DFT (PBEsol) run on Al3BP4 in No. 25 (remark: without LO-TO splitting) finished: highest-frequency Γ mode without LO–TO splitting = 645 cm-1
DFT-LDA run on SbScSe3 in No. 11 (remark: without LO-TO splitting) finished: highest-frequency Γ mode without LO–TO splitting = 267 cm-1
DFT-LDA run on SSe2Sn5Te2 in No. 160 (remark: without LO-TO splitting) finished: highest-frequency Γ mode without LO–TO splitting = 198 cm-1
r2SCAN meta-GGA run on Cd2CuGaS4 in No. 82 (remark: without LO-TO splitting) finished: highest-frequency Γ mode without LO–TO splitting = 344 cm-1
r2SCAN meta-GGA run on Al2InP3 in P6322 (remark: without LO-TO splitting) finished: highest-frequency Γ mode without LO–TO splitting = 348 cm-1
DFT (PBEsol) run on AlSSbZn in No. 160 (remark: without LO-TO splitting) finished: highest-frequency Γ mode without LO–TO splitting = 408 cm-1
r2SCAN meta-GGA run on ZrMnCoGe in F-43m, +3% biaxial strain in the (001) plane (remark: without LO-TO splitting) finished: highest-frequency Γ mode without LO–TO splitting = 261 cm-1
PET-OMAD-S (machine-learned potential) run on Hg3PbS2Te2 in No. 38 (remark: without LO-TO splitting) finished: highest-frequency Γ mode without LO–TO splitting = 269 cm-1
r2SCAN meta-GGA run on Ga4N3Sb in P3m1 (remark: without LO-TO splitting) finished: highest-frequency Γ mode without LO–TO splitting = 702 cm-1
MACE-MPA-0+D3(BJ) (machine-learned potential) run on AuK4P2Rb in No. 166 (remark: without LO-TO splitting) finished: highest-frequency Γ mode without LO–TO splitting = 295 cm-1
DFT (PBEsol) run on YP5 in P21/m, -1.6% uniaxial strain along [010] (remark: without LO-TO splitting) finished: highest-frequency Γ mode without LO–TO splitting = 499 cm-1
DFT (PBEsol) run on NbW3 in No. 71, under an applied pressure of 6 GPa (remark: without LO-TO splitting) finished: highest-frequency Γ mode without LO–TO splitting = 272 cm-1
PET-OMat-S (machine-learned potential) run on AgCs4Cu3 in No. 25, +1% (001) biaxial strain (remark: without LO-TO splitting) finished: highest-frequency Γ mode without LO–TO splitting = 177 cm-1
MACE-MPA-0 (machine-learned potential) run on OSn2Zr6 in No. 164 (remark: without LO-TO splitting) finished: highest-frequency Γ mode without LO–TO splitting = 394 cm-1
HSE06 hybrid DFT run on LuIrSi3 in I4mm (remark: without LO-TO splitting) finished: highest-frequency Γ mode without LO–TO splitting = 447 cm-1
PET-OMat-S (machine-learned potential) run on Hf4RuCo in I422 (remark: without LO-TO splitting) finished: highest-frequency Γ mode without LO–TO splitting = 211 cm-1